compound; case; method; remark; initial-state Ga 1s core-level binding energy shift relative to the Ga average in the defect-free film [eV]; initial-state chemical shift of the Ga 1s XPS binding energy from the same atom's defect-free value [eV]
In-Ga-O in the amorphous phase (In:Ga at. ratio 1:1); "Ga atom (bonded to 4 O; to 5 O without the defect; 3.35 Å from the defect) at interstitial H (charge -1; as H on metal; nearest metals In at 1.8 Å, In at 2.1 Å, In at 3.1 Å, Ga at 3.3 Å and Ga at 3.3 Å)"; DFT-r2SCAN; "not checked against measurements; a learned potential made the glass; usually not the lowest form at this charge; includes a lasting rearrangement of the glass; without the cell's charged background, about 0.2 eV higher per unit of positive charge; with the core hole its sign may differ"; -0.19; 0.04
glassy Ga₂O₃; "Ga atom (bonded to 4 O; 2.46 Å from the defect) at an O vacancy holding two H (charge 0; as two H on metals; the missing O was bonded to 3 Ga; nearest metals Ga at 1.6 Å, Ga at 2.0 Å, Ga at 2.1 Å, Ga at 3.0 Å and Ga at 3.6 Å)"; DFT-r2SCAN; "not checked against measurements; a learned potential made the glass; with the core hole its sign may differ"; 0.24; 0.00